{"compound": "polar Pca2₁ phase of ZrO₂ with 3.12 cat.% Ca and 3.12 cat.% Mo", "system": "fully relaxed, single Zr₃₀CaMoO₆₄ SQS", "method": "r²SCAN", "remark": "not checked against measurements", "a-axis length [Å]": 5.296, "b-axis lattice parameter [Å]": 5.076, "lattice parameter c [Å]": 5.104}
{"compound": "bare Ru(0001) versus methylated amorphous SiO2 (a model of SiOCH), with 2.8 Si-CH3 and 1.4 OH per nm²", "system": "initial uptake of (1-ethyl-1,4-cyclohexadiene)(ethylbenzene)ruthenium after the inhibitor aniline (100 Pa; a layer with a one-molecule gap in each cell wherever it stays), precursor at 10 Pa", "method": "transition-state theory on optB88-vdW//r2SCAN+rVV10 (no better than guessing on published processes)", "remark": "r2SCAN+rVV10 missed its lab check on sticking probabilities; first steps on ideal surfaces, not a film's selectivity; one patch of a glass that a learned potential made; the limits are for a further step that takes 1 s or no time; the slab may have a lower form; this approach missed its lab check on selectivity; uptake on Ru(0001) may be too high; uptake on SiOCH is rough", "minimum log10 ratio of the uptake rate on Ru(0001) to that on SiOCH at 150 °C": 8.7, "minimum log10 ratio of the uptake rate on Ru(0001) to that on SiOCH at 250 °C": 8.3, "minimum log10 ratio of the uptake rate on Ru(0001) to that on SiOCH at 350 °C": 7.9, "upper bound of log_10(r_Ru(0001)/r_SiOCH), r = uptake rate, at 150 °C": 10.7, "upper bound of log_10(r_Ru(0001)/r_SiOCH), r = uptake rate, at 250 °C": 12.4, "upper bound of log_10(r_Ru(0001)/r_SiOCH), r = uptake rate, at 350 °C": 12.8}
{"compound": "t-phase Hf₀.₅Zr₀.₅O₂ (P42/nmc) with 3.12% Ca (cation-site basis) and 1.56% compensating O vacancies (O-site basis)", "system": "epitaxially strained to the (111) plane of the polar phase at +2% biaxial strain, in its own lowest-energy orientation, single Zr₁₆Hf₁₅CaO₆₃ SQS", "method": "r2SCAN+rVV10", "remark": "the tetragonal cell is distorted, and is tetragonal only on average", "average QTAIM atomic charge of Ca [e]": 1.59, "average QTAIM atomic charge of Hf [e]": 2.73, "average QTAIM atomic charge of Zr [e]": 2.69, "average QTAIM atomic charge of O [e]": -1.36}
{"compound": "exchange reaction MoF₅(g) + BH₃(g) → MoHF₄(g) + BH₂F(g)", "method": "transition-state theory with Eckart tunneling on PBE0-D3(BJ)//ωB97X-D3(BJ)", "remark": "not checked against measurements; in ωB97M-V at 300 °C it's limited by collisions, so only an upper bound; overstated, as the saddle lies below the reactants", "common logarithm of the high-pressure limiting rate coefficient in cm³ molecule⁻¹ s⁻¹ at 100 °C": -9.2, "common logarithm of the high-pressure limiting rate coefficient in cm³ molecule⁻¹ s⁻¹ at 200 °C": -9.2, "common logarithm of the high-pressure limiting rate coefficient in cm³ molecule⁻¹ s⁻¹ at 300 °C": -9.1, "common logarithm of the high-pressure limiting rate coefficient in cm³ molecule⁻¹ s⁻¹ at 400 °C": -9.2}
{"compound": "electron attachment to an isolated CH₂CHO molecule with dissociation into neutral HCO and the CH₂⁻ anion", "system": "parent molecule: vinoxy radical", "method": "ωB97M-V//ωB97X-D3(BJ)", "remark": "not checked against measurements", "E_th (thermochemical, 0 K) [eV]": 3.63}
{"compound": "amorphous Si₃N₄ bearing fluorine and NH in a rearranged geometry", "system": "one impact of a neutral 50 eV Ar atom, incident along the normal, on a line that passes 1.77 Å from H 0.7 Å above the top and 1.30 Å from N at the top, slab at 0 K, at the moment of the greatest force on the projectile", "method": "RPBE on r2SCAN geometries", "remark": "not checked against measurements; one trajectory, not a mean; a learned potential made the glass", "E_pot relative to the resting slab plus the isolated projectile [eV]": 22.63}
{"compound": "gaseous TiCl(NMe2)2⁻", "system": "anion of: chlorobis(dimethylamido)titanium", "method": "ωB97M-V//ωB97X-D3(BJ)", "remark": "a ground state's spin is unsure", "spin degeneracy of the electronic ground state": 3}
{"compound": "bare alpha-Al₂O₃ (0001)", "system": "C atom (bonded to O and 2 C) of intact adsorbed hexafluoroacetylacetone (enol), adsorption density 0.73 nm⁻²", "method": "r2SCAN ΔSCF on r2SCAN+rVV10 geometries", "remark": "not checked against measurements; at best metastable, as a reacted form is lower; a bond of the surface opens", "C 1s BE shift from the C site in an isolated Hhfac molecule coordinated to O and 2 C (adjacent non-hydrogen atoms at 1.31, 1.36 and 1.52 Å) [eV]": -1.90, "initial-state part of the C 1s shift (relative to C bonded to O and 2 C in gaseous Hhfac, 1.31, 1.36 and 1.52 Å from its heavy neighbours) [eV]": -0.96, "final-state (screening) part of the C 1s shift (relative to C bonded to O and 2 C in gaseous Hhfac, 1.31, 1.36 and 1.52 Å from its heavy neighbours) [eV]": -0.94}
{"compound": "the aqueous cleavage of the Si-O bond of SiF3-OPO(OH)2 (a cluster model of phosphosilicate glass) by F⁻", "system": "3 further explicit waters, etchant at 1 mol/L, associative path", "method": "PBE0-D3(BJ)/SMD//B3LYP-D4", "remark": "this method missed its lab check", "Gibbs energy of the fourth transition state relative to the separated reactants (Si-O breaks and 2 H transfers, 25 °C) [kJ/mol]": -54.1, "Gibbs free energy of the product complex relative to the separated reactants at 25 °C [kJ mol⁻¹]": -83.9}
{"compound": "a shorted capacitor of polar (Pca21) Hf0.5Zr0.5O2 (001) between Mo(111) electrodes", "system": "8 cation planes thick, ordered alloy, bcc Mo strained to fit the film, abrupt single-domain model, polarization counted from cubic fluorite, at the interface that the polarization points away from", "method": "r2SCAN+rVV10", "remark": "not checked against measurements; the electrode is strained by up to 6.3%; an electrode reconstructed", "interface distance d from the film's terminal cations to the electrode's first atomic layer [Å]": 2.92, "buckling of the interfacial electrode plane [Å]": 0.11, "net Bader charge on the half of the electrode adjacent to the interface [e/nm²]": 2.97, "mean Bader charge q_Bader of the film's outermost O [e]": -1.26, "maximum protrusion of film oxygen beyond the film's outermost cations [Å]": 1.74}
{"compound": "aqueous [Cu(OH)4]⁻", "system": "square planar, singlet", "method": "B3LYP-D4/C-PCM with no outer waters", "O–H bond length for the most positively charged H [Å]": 0.970, "ZPVE [kJ mol⁻¹]": 139.3, "harmonic vibrational wavenumber of the in-phase Cu–ligand stretch [cm-1]": 529, "number of atoms coordinated to Cu": 4}
{"compound": "H_i defect in amorphous Ga-Zn oxide, cation ratio Ga:Zn = 1:2", "system": "site average, E_F at the conduction-band edge, referenced to ½H₂", "method": "DD-PBE0", "remark": "a learned potential made the glass; not checked against measurements", "formation energy in charge state +1 [eV]": 0.16, "formation energy in charge state -1 (hydride configurations only for charge -1) [eV]": 0.04}